According to rev-vdW-DF2, the reaction SiH3N(CH3)2* → SiH2N(CH3)2* + H* on Ni/Si-terminated NiSi(111) precovered with 1.9 (EtCp) per nm² (A = 1.54 nm²) (remark: the saddle has no imaginary mode on a rigid slab; the saddle is mainly another motion than the bond's breaking) has a Si-H distance in the transition state (breaking bond) of 1.51 Å, a net Bader charge on the adsorbate in the transition state of -0.08 e and a zero-point correction to the forward barrier of -0.03 eV.
According to rev-vdW-DF2, dissociation of adsorbed Si3H8 into SiH3SiHSiH3* and H* on the Ru/Si-terminated (110) surface of CsCl-type RuSi at an extra Si precoverage of 14.4 nm⁻² (A = 0.97 nm²) (remark: the surface itself rearranges) has a Si-H distance in the transition state (breaking bond) of 1.73 Å, a magnitude of the transition state's imaginary frequency (rigid slab) of 232 cm-1, a net Bader charge on the adsorbate in the transition state of -0.28 e and a zero-point correction to the forward barrier of -0.09 eV.